r2SCAN gives an O atom (bonded to 1 In, 1 Ga and 2 Zn; 3.25 Å from the defect) at an O vacancy (charge +2; the missing O was bonded to 2 In, 1 Ga and 1 Zn; nearest metals In at 2.3 Å, Zn at 2.4 Å, In at 2.4 Å, Ga at 2.7 Å and Zn at 3.2 Å) in a-InGaZnO4 obtained at a quenching rate of 3 K ps⁻¹ (remark: not checked against measurements; a learned potential made the glass; without the cell's charged background, about 0.2 eV higher per unit of positive charge; with the core hole its sign may differ) an initial-state O 1s binding-energy shift (relative to its element's mean in the defect-free film) of 0.27 eV and an initial-state O 1s binding-energy shift (relative to the same atom without the defect) of 0.40 eV.